DFT results

(1̄11)-oriented monoclinic ZrO₂ after surface hydroxylation (4.5 × 10¹⁴ OH/cm² in bridging sites), Zr atom (in C6H18N3Zr; bonded to 3 N, and to 2 O of the surface) of the adsorbed product of the step O-H* + Zr(NMe2)4 → O-Zr(NMe2)3* + HNMe2, coverage 0.75 per nm² by PBEsol ΔSCF on r2SCAN+rVV10 geometries (remark: its lab check passed, but had no case like this; its calibration, in a metal, may not carry over; the product may have lower forms; less sure for a transition metal in a compound) => Zr 3d5/2 BE (vs. E_vac of the adsorbate-free surface, one-point calibration to experiment) 184.99 eV
gaseous IrOBr2, name: dibromooxoiridium by ωB97M-V//ωB97X-D3(BJ) => ground-state multiplicity 2
B1-phase GaN with In occupying 41.7% of cation sites, stress-free, one quasi-random Ga28In20N48 cell by r2SCAN+rVV10 => ECN of Ga 4.7, average bond distance of Ga to its bonded neighbors 2.062 Å, ECN of In 5.8, average bond distance of In to its bonded neighbors 2.286 Å, ECN of N 4.8, average bond distance of N to its bonded neighbors 2.136 Å
gaseous GeF2(OH), name: difluoro(hydroxo)germanium by CCSD(T)//ωB97X-D3(BJ) (remark: not checked against measurements) => vertical ionization potential 10.48 eV, adiabatic ionization potential 9.14 eV, electron affinity (vertical) 2.51 eV, adiabatic electron affinity 3.34 eV, VDE (anion) 4.21 eV
layered hexagonal (held flat) GaN with Gd on 16.7% of the cation sites, clamped to the wurtzite phase's (0001) plane at -1% biaxial strain, one quasi-random Ga40Gd8N48 cell by DFT (PBEsol) (remark: not checked against measurements) => total energy relative to the wurtzite-structure film 473.0 meV per formula unit
H-terminated Si(111) with one H per top-layer Si atom, etch step (*Si)SiCl3 + Cl2(g) → *SiCl + SiCl4(g) (Cl2 breaking the last Si-Si back bond; once the site has reacted with 2 HCl), 1.15 nm² cell by r2SCAN+rVV10 => change in zero-point energy from the separated reactants to the separated products 0.03 eV
rhombohedral lanthanum aluminate (R3̄c), N_O center, in its lowest form at each charge by hybrid DFT (HSE06) (remark: rough, as the host's stress is far from linear; not checked against measurements) => dε(0/-1)/dP, referenced to the VBM 3 meV/GPa, pressure coefficient of the (0/-1) transition level relative to the conduction band, as depth below the CBM -12 meV/GPa
gas-phase reaction SiCl3(CH2CH2CH3) + Si(OOH)(OSiH3)3 → Si(OSiH3)3(OOSiCl2(CH2CH2CH3)) + HCl, second reactant: a molecular model of a hydroperoxide; surface modeled: silica by ωB97X-D3(BJ) => singlet TS entropy relative to isolated reactants (T = 298 K, p = 1 bar) -216.7 J/(mol K), zero-point vibrational energy contribution to the enthalpy of activation from separated reactants along the singlet path -1.2 kJ mol⁻¹
the reaction H2* → 2 H* on Ir(111) precovered with 1.2 (EtCp) per nm², 1.61 nm² cell by RPBE//rev-vdW-DF2 (remark: the saddle is mainly another motion than the bond's breaking; the clean surface's cell may differ in width; the clean surface's value is doubtful) => transition-state destabilization relative to the clean surface, both energies referenced to the gas (positive = less stable) 0.10 eV
methylated a-SiO₂ slab modeling SiOCH, bearing 2.8 Si-CH₃ groups and 1.4 OH groups per nm², reaction [C4H9O3P]H* + HfCl4 → [C4H9O3P]HfCl3* + HCl at a full inhibitor layer of butylphosphonic acid (bound by BuPO3H2 + OH* → PC4H10O3* + H2O; 0.7 per nm²), 1.45 nm² cell, gas at 10 Pa by transition-state theory on optB88-vdW//r2SCAN+rVV10 (remark: not checked against measurements; a chelated product may be lower; no saddle was found; one patch of a glass that a learned potential made; the products lie above the transition state; the slab may have a lower form; with estimated vibrations) => log10 of net reaction events per site per second at 150 °C, disregarding competing reactions 1.8, log10 of net reaction events per site per second at 250 °C, disregarding competing reactions 4.0, log10 of net reaction events per site per second at 350 °C, disregarding competing reactions 4.1
amorphous TiO₂ with 4.1 OH/nm², reaction O-H* + hexyne → O-(hexyne·H)* (hexyne = 3-hexyne), 1.46 nm² cell by ωB97M-V//r2SCAN+rVV10 (remark: r2SCAN+rVV10 missed its lab check on barriers; one patch of a glass that a learned potential made; the saddle may be that of another motion) => ETS − EIS, with the adsorbed state as initial state (IS) 1.25 eV, transition-state energy relative to the separated reactants 0.28 eV
gas-phase reaction MgCpEt → MgCp + Et by ωB97M-V//PBE0-D3(BJ) (remark: not checked against measurements) => bond dissociation energy at 298 K (as an enthalpy) 250.7 kJ mol⁻¹, ΔGr at 298 K and 1 bar 204 kJ mol⁻¹, ΔGr at 500 K and 1 bar 170 kJ mol⁻¹, ΔGr at 700 K and 1 bar 136 kJ mol⁻¹
reaction HF + Si(OH)(GeH₃)₃ → SiF(OH)(GeH₃)₂ + GeH₄ in aqueous solution, undissociated molecules at 1 mol/L in pure water, no explicit solvent by PBE0-D3(BJ)/SMD//B3LYP-D4 (remark: checked against only a few measurements; the continuum hydrates HF too weakly) => ΔG_rxn at 25 °C -99.8 kJ mol⁻¹
decomposition of surface-bound CCO to surface-bound C2 and O on Mo(110) already carrying 10.7 O adatoms per nm², 1.12 nm² cell by optB88-vdW//rev-vdW-DF2 (remark: not checked against measurements; the layer rearranges into a higher form than its reference, and a lower one may exist; the layer has a lower arrangement that the search missed) => reaction energy with each species adsorbed separately 0.10 eV
interstitial H near the interface of SiO2 on Si(001) (model 2), 5.3 Å into the amorphous SiO2 from interface 1, bonded to 1 O at charge +1, bonded to 1 Si at charge -1, Fermi level at the VBM of Si, against H2 molecules by hybrid DFT (HSE06) (remark: one site in one model; not checked against measurements) => ΔEf, charge state +1 0.88 eV, ΔEf, charge state 0 2.31 eV
wurtzite AlN doped with Zr (6.25% of cation sites), charge-compensated by cation vacancies (2.08% of cation sites), stress-free, one quasi-random Al44Zr3N48 cell, single domain by r2SCAN+rVV10 => electronic (clamped-ion) part of the piezoelectric coefficient e33 -0.42 C/m2, internal-strain term of e33 2.51 C/m2, clamped-ion elastic modulus C33 443 GPa
adsorbate-free MgO(100), reaction Mg(HCOO)* + HCOOH(g) → Mg(HCOO)2* + H* (on O) at a top Mg atom (originally bonded to 5 O), 1.41 nm² cell by r2SCAN+rVV10 (remark: not checked against measurements; a state may be metastable) => energy change on ligand uptake -0.92 eV
an O vacancy with added 2 H near the interface of amorphous Al2O3 on amorphous SiO2, 0.6 Å into the amorphous Al2O3 from interface 1 by hybrid DFT (HSE06) (remark: one site in one model; includes a wider rearrangement of the stack; this method missed its lab check) => +2/0 CTL referenced to the VBM of amorphous Al₂O₃ 3.10 eV
gaseous AlEtCl2, name: dichloro(ethyl)aluminium by B2GP-PLYP-D3(BJ)//ωB97X-D3(BJ) (remark: not checked against measurements) => adiabatic electron affinity 0.80 eV, VDE (anion) 1.90 eV
AlEt3 adsorbed on bare Ge(100), with buckled dimers (p(2×2)), coverage 0.78 per nm², intact by r2SCAN+rVV10 (remark: at best metastable, as a reacted form is lower in r2SCAN+rVV10) => surface distortion energy 0.11 eV, adsorbate distortion energy 0.39 eV, ΔE_int of the deformed adsorbate and slab -1.83 eV, ΔEc,nl on adsorption (nonlocal dispersion term) -0.49 eV
the Al adatom on Y-terminated C15 Al2Y(100), ideal cut, lowest-energy termination by DFT (PBEsol) (remark: the same calculation in r2SCAN missed its lab check on pure metals' adatoms; this ideal face wouldn't be stable in equilibrium) => migration barrier Em along the slower of two orthogonal in-plane axes 0.97 eV, activation energy of diffusion, formation plus migration (along the slower of two perpendicular surface axes, stoichiometric crystal at 300 °C) 1.22 eV, energy barrier to surface migration in the faster of two mutually perpendicular directions 0.74 eV, activation energy of diffusion, formation plus migration (along the faster of two perpendicular surface axes, stoichiometric crystal at 300 °C) 0.99 eV
decomposition of adsorbed CCHCC to adsorbed CHCC and adsorbed atomic carbon on the Ru(0001) surface by r2SCAN+rVV10//rev-vdW-DF2 (remark: the same calculation in rev-vdW-DF2 missed its lab check) => activation energy from the adsorbed reactant 1.12 eV
gas-phase DEA channel Si(SiH₃)F₃ + e⁻ → SiF₃ + SiH₃⁻ by ωB97M-V//ωB97X-D3(BJ) (remark: not checked against measurements) => thermodynamic energy threshold E_thr at 0 K 2.15 eV
the aqueous reaction CH3C(O)OOH + Si(GeH3)2(SiH3)(SiH2OH) → CH3COOH + Si(GeH3)2(SiH3)(OSiH2OH), undissociated molecules at 1 mol/L in pure water, no explicit solvent by LC-ωPBE-D3(BJ)/SMD//B3LYP-D4 (remark: checked against only a few measurements) => ΔG_rxn at 25 °C -494.2 kJ mol⁻¹
gaseous BCl2N(CH3)2 by ωB97X-D3(BJ) => dipole moment 3.23 D
ZrO₂:(Al,Ta) in the polar Pca2₁ phase, on 12.5% and 12.5% of cation sites respectively, stress-free, one quasi-random Zr24Al4Ta4O64 cell, uniform polarization reversal with the polar and spacer layers swapping roles by r2SCAN+rVV10 => average anion displacement relative to the cations 0.386 Å, mean effective charge of an anion over its switching displacement -1.93 e
Al(CH₃)Cl₂ adspecies on the Al termination of Al₃Ta(110) by optB88-vdW//rev-vdW-DF2 (remark: the same calculation in rev-vdW-DF2 missed its lab check on binding energies) => harmonic Gibbs free energy of adsorption at 10 Pa and 200 °C -0.69 eV, harmonic Gibbs free energy of adsorption at 10 Pa and 300 °C -0.43 eV, harmonic Gibbs free energy of adsorption at 10 Pa and 400 °C -0.17 eV
hexagonal indium arsenide (InAs) (P6₃mc), I3 stacking fault, also called T2, on the (0001) plane, repeated every 57 Å by DFT (r2SCAN) (remark: not checked against measurements) => calculated Eg without the fault 0.139 eV
OH⁻-induced splitting of SiH(GeH₃)(SiH₃)-GeH₃ (SiGe model cluster) at its Si–Ge bond under aqueous conditions, 3 further explicit waters, etchant at 1 mol/L, direct path with no adduct by r2SCAN-D4/SMD//B3LYP-D4 (remark: this method missed its lab check; ωB97M-V's barriers for Ge and SiGe are far above those from measured etch rates) => activation free energy at 25 °C (largest rise from the reactants or any earlier minimum) 66.8 kJ mol⁻¹, common logarithm of the transition-state theory (TST) rate per bond per second in 1 molar etchant at 25 °C 1.1
(001)-oriented TiO₂/HfO₂ superlattice in the rutile structure, 2 and 2 cation planes in turn, stress-free, space group I-4, the ideal rutile cell's axes a ≤ b by r2SCAN+rVV10 (remark: not checked against measurements; functionals give different space groups) => lattice constant a 4.705 Å, unit cell parameter b 4.705 Å, lattice parameter c 3.088 Å, unit-cell volume per formula unit (V/Z) 34.18 Å^3
InGaZnO₄ (amorphous, low density, 4.75 g/cm³), In atom (bonded to 6 O at 2.09 to 2.39 Å), defect-free, quenched sample 7 by HSE06 on r2SCAN geometries (remark: such values missed their lab check, which had only other elements; a learned potential made the glass) => ¹¹⁵In C_Q -238 MHz
added fluorine atom in amorphous MoN, in one cell, at the most stable site, with nearby atoms Mo 2.08, Mo 2.22, Mo 2.40 Å away, without zero-point energy by PBEsol on rescaled r2SCAN geometries (remark: not checked against measurements; a most stable site has a host atom moved to another place, and a lower one may have been missed; a learned potential made the glass) => E_sol (most stable site, per atom, vs. F₂ gas) -3.53 eV